DFT results

## a free-standing (111) film of 5 cation layers cut from polar orthorhombic (Pca21) HfO2, polar axis c, 1×2 cell, with 1 × (F⁻ added on the positive face and O replaced by F on the negative face) per 90 Å² cell
r²SCAN+rVV10 results
remark: not checked against measurements; includes the effect of the field from its faces' net charge
slab excess energy over the bulk crystal and isolated HF and H2O at 0 K, divided by the combined area of both faces: 1.401 J/m^2
E − E_ref (ref.: bulk monoclinic P21/c with isolated HF and H2O at 0 K): 437.6 meV per cation
ΔE per added surface charge pair vs. the bare slab (HF consumed, H2O released, ΔE < 0 is favorable): -4.060 eV

## free-standing (011) slab of polar orthorhombic (Pca21) ZrO2 with 8 cation layers, polar axis c, with 3 × (O added as a peroxide) on each face per 38 Å² cell
r²SCAN on r²SCAN+rVV10 geometries results
remark: not checked against measurements; includes the effect of the field from its faces' net charge
slab energy in excess of the bulk crystal and free O2 at 0 K, divided by the total area of both surfaces: 2.262 J/m^2
relative energy (references: bulk monoclinic P21/c and free O2, 0 K): 717.5 meV per cation

## free-standing (011) slab of polar orthorhombic (Pca21) Hf0.5Zr0.5O2 with 8 cation layers, polar axis c, Hf and Zr in alternate planes, with 2 × (O replaced by 2 F) on each face per 37 Å² cell
r²SCAN+rVV10 results
remark: not checked against measurements; includes the effect of the field from its faces' net charge
slab excess energy over the bulk crystal and isolated HF and H2O at 0 K, divided by the combined area of both faces: -0.115 J/m^2
E − E_ref (ref.: bulk monoclinic P21/c with isolated HF and H2O at 0 K): 5.2 meV per cation